DFT results

a-InGaZnO$_{4}$, O atom (bonded to 1 In, 1 Ga and 1 Zn; 3.11 Å from the defect) at interstitial H (charge -1; as H on metal; nearest metals In at 1.8 Å, In at 1.9 Å, Ga at 3.1 Å, Ga at 3.2 Å and Zn at 3.4 Å) by LAK on r²SCAN geometries (remark: such values missed their lab check; a learned potential made the glass; usually not the lowest form at this charge; includes a lasting rearrangement of the glass) → quadrupole coupling C_Q of ¹⁷O 4.75 MHz